DFT results

Q: What does HISS give for the (112̄0) Pd₂CuIn surface (P3m1) (film 5.8 angstroms in thickness)?
A: The calculated band gap is 0.0 eV.

Q: What does DFT (r2SCAN) give for a substitutional Ca impurity at the Ga site in wurtzite gallium nitride (1/18 substitution)?
A: The substitutional energy is 2.0 eV.

Q: What does hybrid DFT (HSE06) give for a neutral missing Se atom (next to 3 Bi) in a sheet of BiAsSe₃ (45-atom host supercell, chemical potentials taken from the elemental phases) (remark: doubtful: it includes the strain energy of another functional's geometry)?
A: The E_f is 1.2 eV.

Task: estimate the PBEsol+DMFT result for a substitutional S impurity at the O site (site 1 of 4) in MgNiP₂O₇ (C2) (1/21 substitution).
Answer: largest lasting magnetic moment of any d shell in the paramagnetic regime 1.894 Bohr magnetons and largest equal-time local magnetic moment of any d shell 1.922 Bohr magnetons

Task: estimate the DFT (r2SCAN) result for a substitutional Se impurity at the Sb site (site 3 of 3) in Ga₄AlSb₅ (F222) (1/15 substitution) (remark: doubtful).
Answer: substitutional energy -0.7 eV

Task: estimate the DFT (r2SCAN) result for MgYRh (Pnma).
Answer: a-axis length 7.055 Å, length of lattice vector b 4.100 Å and unit-cell parameter c 8.529 Å

Q: What does hybrid DFT (HSE06) give for KRbCl4F2 (P4/mmm)?
A: The mean atomic volume is 27 Å³ per atom.

Q: What does DFT (LDA) give for a neutral N interstitial in In₃AlN₃P (P3m1) (supercell of 32 atoms)?
A: The density of states N(E) averaged over approximately E_F ± 0.4 eV is 0.137 states/eV per atom.

Q: What does optPBE-vdW give for the (100) Pu₂Ni₂Sn surface (P4/mbm) (film 7.0 angstroms in thickness) (remark: not the ground state)?
A: The density of states N(E) averaged over approximately E_F ± 0.2 eV is 2.849 states/eV per atom, the spin polarization near the Fermi level is 85.53 % and the maximum local spin moment is 5.358 Bohr magnetons.

Task: estimate the M11 result for AgCdHgAlTe₄ (I4̄).
Answer: calculated band gap 5.4 eV

Task: estimate the PET-MAD-S 1.6 (machine-learned potential) result for a substitutional Bi impurity at the Al site (next to 5 Al and 6 Cu) in eta2-AlCu (1/15 substitution).
Answer: substitutional energy 1.9 eV

Q: What does r2SCAN+SOC give for YPt5Al2 (I4/mmm)?
A: The calculated band gap is 0.0 eV.

Task: estimate the r2SCAN+rVV10 result for a neutral missing O atom (site 1 of 3) in ZnCrPO₅ (P1̄) (32-atom host supercell, chemical potentials taken from the elemental phases) (remark: doubtful: it includes the strain energy of another functional's geometry).
Answer: E_f 4.8 eV

Q: What does hybrid DFT (HSE06) give for a neutral Zr vacancy (next to 6 N) in Zr8Ge2C3N3 (P-3m1) (48-atom cell)?
A: The density of states N(E) averaged over approximately E_F ± 0.4 eV is 0.236 states/eV per atom.

Task: estimate the hybrid DFT (HSE06) result for Ir₄Rh₆Ni₃Pt (P1).
Answer: calculated band gap 0.0 eV

Task: estimate the DFT (r2SCAN) result for Cs₄AsI (R3̄m).
Answer: a-axis length 6.381 Å and unit-cell parameter c 30.11 Å